Within rev-vdW-DF2, the Si-terminated ZrSi2(021) surface with one Si atom at 0.4 Å depth replaced by B (axes c < a < b, B relaxes off the site) (remark: this method missed its lab check on pure metals) is found to have a substitution energy (B taken from gaseous BH3 minus 3/2 H2, Si returned to solid Si) of 0.24 eV and a segregation energy (from the like site 5.3 Å deep, negative if this site is favored) of -0.53 eV.
Within HSE06-D3(BJ)//r2SCAN+rVV10, the etch step (*Si)2(*SiH)Si(OCH3) + H2O(g) → (*Si)2Si(OCH3)(OH) + *SiH2 (H2O breaking the Si-Si dimer bond) on (100) silicon with a 2×1 dimer reconstruction and every dimer atom singly H-terminated (1.18 nm² cell) (remark: r2SCAN+rVV10 missed its lab check on barriers) is found to have an activation barrier (from the adsorbed state) of 1.38 eV, a transition-state energy (relative to the separated reactants) of 1.06 eV and a reverse barrier of 1.97 eV.
Within optB88-vdW//r2SCAN+rVV10, the reaction Ru(EtCp)2 → C14H17Ru* + H* (by C-H scission; Ru(EtCp)2 = bis(ethylcyclopentadienyl)ruthenium) at a full inhibitor layer of methanethiol (bound by MeSH → CH3S* + ½ H2; 6.1 per nm²) on clean Cu(111) surface (1.48 nm² cell) (remark: not checked against measurements; an unconfirmed saddle) is found to have a transition-state energy (relative to the separated reactants) of 1.22 eV, an activation barrier (from the adsorbed state) of 2.19 eV and a shift of the transition-state energy by the inhibitor (inhibited less uninhibited surface, each at its best site) of 1.05 eV.
Within transition-state theory on HSE06-D3(BJ)//r2SCAN+rVV10, the reaction SnH2* → Sn* + H2(g) (elimination from an adsorbed fragment; the group's H leaves with one of its own H atoms) bridging neighbouring atoms of two dimers in one row (Ge and Ge) on otherwise H-covered Si(001)-2×1, with its top layer of Ge (2.36 nm² cell) (remark: not checked against measurements) is found to have a log10 of the rate constant of crossing the barrier in s⁻¹ (400 °C) of 1.5, a log10 of the rate constant of crossing the barrier in s⁻¹ (600 °C) of 4.2, a log10 of the rate constant of crossing the barrier in s⁻¹ (800 °C) of 6.0 and a log10 of the rate constant of crossing the barrier in s⁻¹ (1000 °C) of 7.2.
The reaction OH* + AcOH → OAc* + H2O (AcOH = acetic acid) on non-crystalline SiO2 with 4.1 surface OH groups per square nanometer (1.45 nm² cell, gas at 10 Pa) was studied in transition-state theory on r2SCAN+rVV10 (remark: not checked against measurements; one patch of a glass that a learned potential made; the slab has a lower form), where its Arrhenius activation energy of desorption of the gaseous product (250 °C) equals 0.46 eV, its log10 of the prefactor of desorption of the gaseous product in s⁻¹ (250 °C) equals 15.5 and its log10 of the rate constant of desorption of the gaseous product in s⁻¹ (250 °C) equals 11.1.
layered Al-doped Pca2₁ HfO2, Al on 12.5% of cation sites filling adjacent cation planes ⊥ b in turn, with compensating vacancies on 3.12% of O sites (stress-free, Hf28Al4O62 cell, lowest unconstrained path found for polarization reversal in 32 formula units) was studied in DFT-LDA (remark: not checked against measurements), where its switching barrier equals 22.7 meV per formula unit.
The reaction N-H* + HfCp(NMe2)3 → N-Hf(C5H5)(NMe2)2* + HNMe2 (HfCp(NMe2)3 = (cyclopentadienyl)tris(dimethylamido)hafnium) on amorphous Si3N4 with 4.3 F and 4.3 NH per nm² (1.16 nm² cell, gas at 10 Pa) was studied in transition-state theory on optB88-vdW//r2SCAN+rVV10 (remark: r2SCAN+rVV10 missed its lab check on sticking probabilities; crowded by its periodic images; its edge-sharing tetrahedra may be unusually reactive; one patch of a glass that a learned potential made; other bonds change too; the adsorbed molecule has a nearly broken bond; the slab has a lower form), where its log10 of the net rate per site in s⁻¹, ignoring competing reactions (150 °C) equals -0.3, its log10 of the net rate per site in s⁻¹, ignoring competing reactions (250 °C) equals -1.4, its log10 of the net rate per site in s⁻¹, ignoring competing reactions (350 °C) equals -2.1 and its log10 of the net rate per site in s⁻¹, ignoring competing reactions (450 °C) equals -2.6.
the gas-phase reaction SnMe3F → SnMe3 + F was studied in a collision-limit estimate on r2SCAN-D4//PBE0-D3(BJ) (remark: not checked against measurements), where its log10 of an upper bound on the high-pressure rate constant in s⁻¹ (200 °C) equals -39.6, its log10 of an upper bound on the high-pressure rate constant in s⁻¹ (300 °C) equals -29.7 and its log10 of an upper bound on the high-pressure rate constant in s⁻¹ (400 °C) equals -22.7.
the reactant complex of the gas-phase ligand exchange Rh(CH2CHCH2)(CO)2 + Si2H6 → RhH(CO)2 + CH2CHCH2SiH2SiH3 (singlet) was studied in r2SCAN-D4//ωB97X-D3(BJ) (remark: not checked against measurements), where its enthalpy at 298 K relative to the separated reactants equals -50.1 kJ/mol.
the polar Pca2₁ phase of ZrO2 with 3.12 cat.% Ni and compensating vacancies on 1.56% of O sites (stress-free, one quasi-random Zr31NiO63 cell) was studied in DFT (PBEsol), where its mean static permittivity (at fixed strain) equals 25.8, its static permittivity along the long axis a (at fixed strain) equals 22.3, its static permittivity along b (at fixed strain) equals 27.9 and its static permittivity along the polar axis c (at fixed strain) equals 27.3.
A native N interstitial (N_i) in wurtzite GaN (charge +2, C1 but nearly Cs symmetry, atom: the defect's N, with 1 N and 2 Ga as neighbours) was studied in r2SCAN meta-GGA, where its single-atom (Einstein) wavenumber (stiffest axis, with all other atoms held) equals 1284 cm-1, its single-atom (Einstein) wavenumber (middle axis, with all other atoms held) equals 385 cm-1 and its single-atom (Einstein) wavenumber (softest axis, with all other atoms held) equals 198 cm-1.
A Rh-for-Ti substitution (Rh_Ti) in TiSi2 [#70] (rich limits set by the pure elements or spontaneous vacancies, ignoring other compounds) was studied in RPBE on r2SCAN geometries (remark: not checked against measurements), where its solution energy (Ti-rich, Rh from bulk Rh) equals 0.55 eV and its solution energy (Si-rich, Rh from bulk Rh) equals -1.00 eV.
H2 adsorbed on a-Ta2O5 (4.7 OH/nm²) after the reaction O-H* + Ru(EtCp)2 → O-Ru(EtCp)* + EtCpH (1.27 nm² cell) was studied in HSE06-D3(BJ)//r2SCAN+rVV10 (remark: not checked against measurements; one patch of a glass that a learned potential made; the adsorbed molecule has a nearly broken bond; the slab has a lower form), where its molecular adsorption energy (negative if bound) equals -0.52 eV.
Within rev-vdW-DF2, CH2CCHCCH2 adsorbed on Sc/Si-terminated ScSi(010) (axes c < a < b) is found to have a shortest bond from adsorbate C to surface Sc of 2.44 Å, a shortest bond from adsorbate C to surface Si of 1.89 Å and a longest C-C bond length within the adsorbate of 1.53 Å.
Within LAK on r2SCAN geometries, an O atom (bonded to 1 In, 1 Ga and 2 Zn; 2.50 Å from the defect) at interstitial H (charge -1; as H on metal; nearest metals Zn at 1.8 Å, In at 1.8 Å, Zn at 3.0 Å, Ga at 3.0 Å and In at 3.0 Å) in a-InGaZnO (In:Ga:Zn = 2:1:2) (remark: such values missed their lab check; a learned potential made the glass; usually not the lowest form at this charge; includes a lasting rearrangement of the glass) is found to have a quadrupole coupling C_Q of ¹⁷O of 3.06 MHz.
anatase-type TiO2 containing 1 oxygen vacancy and 2 Ti-site Sc for every 16 formula units (lowest arrangement found, stress-free, space group Pm, the ideal anatase cell's axes a ≤ b) was studied in r2SCAN+rVV10 (remark: this method missed its lab check), where its soft-mode frequency along a equals 251 cm-1, its soft-mode frequency along b equals 85 cm-1, its soft-mode frequency along c equals 319 cm-1, its soft-mode share of the ionic permittivity along a equals 0.12, its soft-mode share of the ionic permittivity along b equals 0.14 and its soft-mode share of the ionic permittivity along c equals 0.18.
Within r2SCAN with HSE06 band edges, Mg on In's site in wurtzite InN [P63mc] (with chemical potentials relative to the elements of -1.4 eV for Mg and 0 eV for In) (remark: an unsure finite-size correction; not checked against measurements) is found to have a formation energy with Fermi level at valence band top (charge -1) of 1.95 eV and a formation energy with Fermi level in mid gap of 1.61 eV.
gaseous Ir(NMe2) (name: (dimethylamido)iridium) was studied in ωB97M-V//ωB97X-D3(BJ) (remark: a ground state's spin is unsure), where its change in the cation's energy on relaxing from the neutral's geometry equals -0.11 eV.
Within transition-state theory on RPBE with r2SCAN+rVV10's prefactor, a Ru monomer on Nb(110) (remark: the same calculation in r2SCAN+rVV10 missed its lab check on barriers) is found to have a rate per path of hopping in the easiest direction (25 °C) of 12000 s⁻¹, a rate per path of hopping in the easiest direction (100 °C) of 500000 s⁻¹, a rate per path of hopping in the easiest direction (250 °C) of 3.5e+07 s⁻¹ and a rate per path of hopping in the easiest direction (400 °C) of 3.7e+08 s⁻¹.
Within ωB97M-V//ωB97X-D3(BJ), gas-phase fragmentation of the SiF(OH)2⁻ anion to F⁻ and neutral Si(OH)2 (remark: not checked against measurements) is found to have a dissociation energy at 0 K of 2.81 eV.
An O atom (bonded to 3 Ga; 2.94 Å from the defect) at an O vacancy holding one H (charge +1; as H on metal; the missing O was bonded to 3 Ga; nearest metals Ga at 1.7 Å, Ga at 1.9 Å, Ga at 2.1 Å, Ga at 3.3 Å and Ga at 3.4 Å) in amorphous Ga2O3 was studied in LAK on r2SCAN geometries (remark: such values missed their lab check; a learned potential made the glass), where its quadrupole coupling C_Q of ¹⁷O equals 4.52 MHz.
Within ωB97X-D3(BJ), gaseous MoF5(NHtBu)⁻ (doublet, anion of: (tert-butylamido)pentafluoromolybdenum) is found to have a zero-point energy of 4.068 eV.
A Cu-for-Hf substitution (Cu_Hf) in ordered Hf0.5Zr0.5O2 [#7] (polar orthorhombic phase, Hf and Zr in alternate (001) planes, charge +1, spin 2, about C1 symmetry, nucleus: Zr with 7 O at 2.04 to 2.30 Å, 3.62 Å from the atom with the most spin) was studied in DD-PBE0 on HSE06 geometries (remark: hardly checked against measurements for such a metal; this charge is never the stable one; a lower, rearranged state exists; the isotropic part lacks core polarization), where its axial ⁹¹Zr hyperfine coupling b (A∥ = a + 2b) equals -0.75 MHz.
Within r2SCAN+rVV10, 5-atom molybdenum cluster on the (110) surface of tungsten (lowest form found, unreacted with the surface) (remark: this method missed its lab check) is found to have a binding energy per atom against isolated adatoms (positive if bound) of 0.27 eV, an energy to detach one atom as an isolated adatom of 0.24 eV, an energy per atom relative to the bulk metal of 0.47 eV, a binding energy per atom against free atoms (positive if bound) of 5.51 eV and an energy to split into adsorbed clusters of 3 and 2 atoms of 0.76 eV.